According to SevenNet-0 (machine-learned potential), a neutral Hf self-interstitial in ordered Hf$_{0.75}$Ti$_{0.25}$O$_2$ (No. 215) (relative to the pure elements, supercell of 24 atoms) has a formation enthalpy of 3.7 eV.
According to PBEsol, neutral Cu at an interstitial site in Sn$_2$Ge$_5$Si$_5$ (No. 115) (relative to the pure elements, supercell of 48 atoms) has a formation enthalpy of 1.2 eV.
At the PBEsol level, a neutral V-on-Al antisite in VCuAl (I4mm) (27-atom cell, from the pure elements) shows a formation enthalpy of 0.9 eV.
At the r²SCAN level, a neutral In vacancy in a sheet of InSbSSe2 (35-atom cell, from the pure elements) (remark: doubtful: the cells may differ in a second way, such as a distortion that only some of them made, so their differences needn't come from the stated change) shows a formation enthalpy of 3.7 eV.
According to r²SCAN, a neutral vacant Au site (next to 8 Au and 4 Pd) in PdAu$_6$Cu (No. 123) (relative to the pure elements, supercell of 32 atoms) has a formation enthalpy of 0.9 eV.
At the HSE06 level, a neutral vacant Fe site (next to 2 Fe, 6 Ni and 4 Pt) in Fe$_4$Pt$_3$Ni$_5$ (No. 6) (relative to the pure elements, supercell of 24 atoms) (remark: doubtful: it includes the strain energy of another functional's geometry) shows a formation enthalpy of 1.6 eV.
According to PBEsol, a neutral vacant Zr site (5-fold site) in Zr$_2$TiC$_2$ (No. 12) (relative to the pure elements, supercell of 30 atoms) has a formation enthalpy of 7.3 eV.
According to HSE06, a neutral H interstitial in Ti2Rh9Cu (P4/mmm) (48-atom cell, from the pure elements) (remark: doubtful: it includes the strain energy of another functional's geometry) has a formation enthalpy of -0.2 eV.
At the r²SCAN level, a neutral vacant Fr site in Fr$_2$HCl (No. 166) (relative to the pure elements, supercell of 28 atoms) shows a formation enthalpy of 3.3 eV.
According to SCAN, a neutral vacant Al site (site 4 of 5) in InAl$_5$N$_5$As (No. 156) (relative to the pure elements, supercell of 36 atoms) (remark: doubtful: it includes the strain energy of another functional's geometry) has a formation enthalpy of 3.7 eV.
According to PET-MAD-S 1.6 (machine-learned potential), a neutral vacant Ti site in TiNb$_3$C$_2$N$_2$ (No. 160) (relative to the pure elements, supercell of 32 atoms) has a formation enthalpy of 4.7 eV.
According to MS-B86bl, a neutral vacant Ru site in Mo$_3$Ru$_2$Ni (No. 187) (relative to the pure elements, supercell of 54 atoms) (remark: doubtful: it includes the strain energy of another functional's geometry) has a formation enthalpy of 3.0 eV.
According to OFR2, a neutral N vacancy (next to 4 Al) in GaAl3N2As2 (Pm) (32-atom cell, from the pure elements) (remark: doubtful: it includes the strain energy of another functional's geometry) has a formation enthalpy of 3.8 eV.
According to PBEsol, neutral Zr on the Sb site (next to 3 Ti and 3 Zr) in ordered Zr$_{0.25}$Ti$_{0.75}$Sb$_{0.5}$P$_{0.5}$ (No. 156) (relative to the pure elements, supercell of 32 atoms) has a formation enthalpy of 3.5 eV.
At the PET-OMat-S (machine-learned potential) level, a neutral Cs vacancy (next to 2 Br, 3 Cl and 1 H) in Cs4HCl2Br (P2/m) (32-atom cell, from the pure elements) shows a formation enthalpy of 2.3 eV.
According to PET-OMAD-S (machine-learned potential), a neutral vacant Zr site (13-fold site) in Zr$_2$Nb (No. 129) (supercell size: 24 atoms, chemical potential limit: Nb-rich) has a formation enthalpy of 2.4 eV.